DFT results

formula & space group & functional & result \\
\hline
MgSn5Te6 & C2/m & r2SCAN+rVV10 & single-crystal elastic constant C44 44.1 GPa; single-crystal elastic constant C55 44.3 GPa; single-crystal elastic constant C66 29.6 GPa; single-crystal elastic constant C15 -18.9 GPa; single-crystal elastic constant C25 19.7 GPa; single-crystal elastic constant C35 1.0 GPa \\
C$_{14}$H$_{10}$N$_{2}$O$_{4}$PtS$_{4}$ & P$\bar{1}$, #2 & r2SCAN+rVV10 & valence-band hole effective mass at an angle of 11° to a 3.0 mₑ; hole effective mass at 10° from the c axis 9.8 mₑ \\
NiCo8S8 & Fm-3m & r²SCAN & first-neighbor distance r(Co–S) 2.10 Å; first-neighbor distance r(Ni–S) 2.38 Å \\
Ba$_{3}$Si$_{2}$ & Cmmm, #65 & r²SCAN & distance between nearest silicon atoms 2.53 Å; first-neighbor distance r(Ba–Si) 3.44 Å \\
KTl$_{2}$ReF$_{8}$ & P2/m, #10 & r²SCAN & net magnetic moment μ 0.00 μB/atom \\
Sc$_{5}$Pd$_{2}$In$_{4}$ & Pbam, #55 & r²SCAN & formation energy per atom -0.75 eV atom⁻¹ \\
InCrSbF$_{6}$ & P1, #1 & r2SCAN+U+rVV10 & magnetisation μ$_{0M}$ 0.32 T \\
SrNi$_{4}$Ge$_{2}$ & I4/mcm, #140 & r²SCAN & distance between nearest nickel atoms 2.36 Å; first-neighbor distance r(Ni–Ge) 2.45 Å; first-neighbor distance r(Sr–Ni) 2.98 Å \\
Ti$_{5}$S$_{8}$ & Pm, #6 & r2SCAN+rVV10 & electron occupation of the 3d subshell per titanium atom 2.8; DOS-weighted average of E − E$_{F}$ over occupied Ti 3d states -3.34 eV; electron occupation of the 3p subshell per sulfur atom 4.6; DOS-weighted average of E − E$_{F}$ over occupied S 3p states -4.00 eV \\
Lu$_{3}$Pd$_{4}$ & R$\bar{3}$, #148 & r²SCAN & ε″ (interband, 0.5 eV) 93; ε″ (interband, 0.75 eV) 67; ε″ (interband, 1 eV) 47; ε″ (interband, 1.25 eV) 30; ε″ (interband, 1.5 eV) 17; ε″ (interband, 2 eV) 9.5 \\
CaSc$_{4}$Zn$_{5}$ & P4/mmm, #123 & r²SCAN & shear elastic modulus 45.4 GPa; Young's modulus E 112 GPa; lateral contraction ratio ν 0.23; theoretical density 4.67 g/cm³; bulk modulus B 70.1 GPa; universal anisotropy index A^U 0.84 \\
Sc$_{4}$ZnC$_{2}$Sb & P$\bar{6}$m2, #187 & r²SCAN & electric field gradient V$_{zz}$ at Zn -3.36 ×10²¹ V/m²; Zn-site field-gradient asymmetry parameter 0.00; unsigned quadrupole coupling constant (QCC) of Zn 9.92 MHz; highest Zn NQR frequency 2.98 MHz; electric field gradient V$_{zz}$ at C 0.50 ×10²¹ V/m²; C-site field-gradient asymmetry parameter 0.00 \\
MgZn$_{2}$Sb$_{2}$ & P$\bar{3}$m1, #164 & r²SCAN & average Bader volume per Mg atom 7.5 Å³; average Bader volume per Zn atom 16.9 Å³; average Bader volume per Sb atom 38.0 Å³ \\
La$_{3}$Rh$_{4}$Ge$_{4}$ & I$\bar{4}$3m, #217 & r²SCAN & DOS at the Fermi level 0.77 per eV per atom \\
GdMgGa & P$\bar{6}$2m, #189 & r²SCAN & single-crystal elastic constant C11 115 GPa; single-crystal elastic constant C12 27.4 GPa; single-crystal elastic constant C13 40.4 GPa; single-crystal elastic constant C33 111 GPa; single-crystal elastic constant C44 65.1 GPa \\
Sr$_{3}$Ag$_{2}$Zn$_{9}$ & Immm, #71 & r²SCAN & DOS at the Fermi level 0.38 per eV per atom \\